First-principles data

| formula | space group | theory | result |
|---|---|---|---|
| Mg₁₄ZrSn | P6̄m2 | DFT-r2SCAN | zz component of the Sn electric-field-gradient tensor in its principal axis system -3.15 ×10²¹ V/m²; (Vxx − Vyy)/Vzz at the Sn site 0.00 |
| LaRhIr2B2 | Cmmm | DFT-r2SCAN | 5d-projected local density of states at the Fermi level per eV per lanthanum atom 0.20; 4f-projected local density of states at the Fermi level per eV per lanthanum atom 0.061; 4d-projected local density of states at the Fermi level per eV per rhodium atom 0.41; 5d-projected local density of states at the Fermi level per eV per iridium atom 0.43; 2p-projected local density of states at the Fermi level per eV per boron atom 0.19 |
| Ag4SF4 | C2/m | DFT-r2SCAN | elastic constant C46 -0.7 GPa |
| C24H34O6 | C2 | r2SCAN+rVV10 | energy spacing of the two uppermost valence bands 0.00 eV |
| YVGe₃ | P6₃/mmc | DFT-r2SCAN | absorptive part of the interband relative permittivity at 0.5 eV 19; absorptive part of the interband relative permittivity at 0.75 eV 9.9; absorptive part of the interband relative permittivity at 1 eV 16; absorptive part of the interband relative permittivity at 1.25 eV 31; absorptive part of the interband relative permittivity at 1.5 eV 24; absorptive part of the interband relative permittivity at 2 eV 30 |
| MgCu₅Zn₂ | P4/mmm | DFT-r2SCAN | B0 119 GPa |
| Ta₃RuB₇ | Cmcm | DFT-r2SCAN | zz component of the Ru electric-field-gradient tensor in its principal axis system -3.82 ×10²¹ V/m²; (Vxx − Vyy)/Vzz at the Ru site 0.86; magnitude of e²qQ/h at the Ru site 42.5 MHz; maximum ruthenium nuclear quadrupole resonance (NQR) frequency 11.5 MHz |
| PaPt2Al | P63/mmc | DFT-r2SCAN | volume per atom 19 Å3/atom |
| BaSr₂GaO | P4/mmm | r2SCAN+rVV10 | magnitude of e²qQ/h at the Sr site 75.5 MHz; maximum strontium nuclear quadrupole resonance (NQR) frequency 12.6 MHz; zz component of the Ga electric-field-gradient tensor in its principal axis system 3.93 ×10²¹ V/m²; (Vxx − Vyy)/Vzz at the Ga site 0.78; magnitude of e²qQ/h at the Ga site 16.3 MHz; maximum gallium nuclear quadrupole resonance (NQR) frequency 8.91 MHz |
| BaCuScTe₂S | Cmcm | r2SCAN+rVV10 | zz component of the Te electric-field-gradient tensor in its principal axis system 7.82 ×10²¹ V/m²; (Vxx − Vyy)/Vzz at the Te site 0.17; zz component of the S electric-field-gradient tensor in its principal axis system 3.94 ×10²¹ V/m²; (Vxx − Vyy)/Vzz at the S site 0.24; magnitude of e²qQ/h at the S site 6.61 MHz; maximum sulfur nuclear quadrupole resonance (NQR) frequency 3.34 MHz |
| Ta₂VRu₃ | Pmma | DFT-r2SCAN | bulk modulus 264 GPa |
| MgIrGa | I4mm | DFT-r2SCAN | Bader volume averaged over Mg sites 5.2 Å^3; Bader volume averaged over Ir sites 24.6 Å^3; Bader volume averaged over Ga sites 15.6 Å^3 |